CaCu4P2 [P42/mnm, tetragonal], CB electrons; r2SCAN+SOC (remark: The undoped crystal's own electrons and holes change the coefficient by 10 μV/K or more up to 10²¹ per cm³ at 300 K, up to 10²¹ at 600 K and up to 10²¹ at 900 K, and the second set's often at heavier doping and lower temperature too. Those values hang on the overlap, and on giving electrons and holes the same relaxation time. r2SCAN can close a real gap); maximum S²σ/τ at 300 K 0.40 ×10¹⁰ W/(m K² s); maximum S²σ/τ at 600 K 2.4 ×10¹⁰ W/(m K² s); maximum S²σ/τ at 900 K 7.4 ×10¹⁰ W/(m K² s)
InTaSe2 [P-6m2, hexagonal]; r2SCAN meta-GGA (remark: without LO-TO splitting); highest phonon wavenumber at q = 0 (without LO–TO splitting) 283 cm⁻¹
perovskite LuGaO3 [Pnma], at 600 K; r2SCAN meta-GGA; median heat-carrier MFP 18 nm; median group speed of heat-conducting phonon modes 2.8 km s⁻¹; median phonon scattering time for heat-carrying modes 6.5 ps
Sr2Ti3O8 [C2/m, monoclinic]; r2SCAN meta-GGA; high-frequency dielectric constant 4.35; phonon contribution to the static permittivity 79.6; index of refraction (n) 2.09; birefringence 0.299; sub-bandgap reflectance 0.124; optical polarizability 21.8 Å³ per formula unit
CuBeGaSe3 [Cm, monoclinic]; r2SCAN meta-GGA; static relative permittivity 10.0
Cs3GeF7 [P4/mbm, tetragonal]; r2SCAN meta-GGA; conduction-band Fröhlich electron–phonon coupling constant 6.04; hole Fröhlich coupling constant 19.4; mean longitudinal optical phonon energy 25 meV
Y5Ge2O12 [C2/m, monoclinic]; r2SCAN meta-GGA (remark: In frozen waves, with the same functional and other k-points, the mode nearest to the one at 95 cm⁻¹ lies at 113, so that frequency is doubtful); pressure derivative of the highest mode frequency 5.1 cm-1/GPa; mode Grüneisen parameter γ of the highest optical phonon 1.25; minimum mode Grüneisen parameter for frequencies at or above 50 cm-1 0.4; modulus of volume elasticity 166 GPa
x-Ca2SiO4, at T = 300 K; r2SCAN meta-GGA; lattice component of thermal conductivity (κl) 1.3 W/m·K; lattice contribution to thermal conductivity in the isotopically pure limit 1.3 W/m·K; lattice thermal conductivity including grain-boundary scattering (100 nm grains) 1.3 W/m·K; lattice contribution to the thermal diffusivity 0.63 mm²/s; constant-volume volumetric heat capacity ρc_v 2.10 MJ/(m³ K); heat-capacity-weighted anharmonic linewidth-to-frequency ratio in percent 3.9
MgNb4O10 [P1, triclinic]; r2SCAN meta-GGA (remark: signs depend on the cell's orientation); piezoelectric charge coefficient d21 0.2 pC/N; piezoelectric charge coefficient d22 -0.5 pC/N; piezoelectric charge coefficient d23 -2.8 pC/N; piezoelectric charge coefficient d24 3.1 pC/N; piezoelectric charge coefficient d25 -1.4 pC/N; piezoelectric charge coefficient d26 0.6 pC/N
TiRhSi [Pnma, orthorhombic]; r2SCAN meta-GGA; maximum phonon energy 52 meV
AgRh2F11 [I4/mcm]; r2SCAN meta-GGA (remark: has imaginary modes; without LO-TO splitting); highest phonon wavenumber at q = 0 (without LO–TO splitting) 707 cm⁻¹
ZnS [P3m1, trigonal]; r2SCAN meta-GGA (remark: signs depend on the cell's orientation); piezoelectric charge coefficient d15 -2.7 pC/N; piezoelectric charge coefficient d22 0.0 pC/N; piezoelectric charge coefficient d31 -0.9 pC/N; piezoelectric charge coefficient d33 1.6 pC/N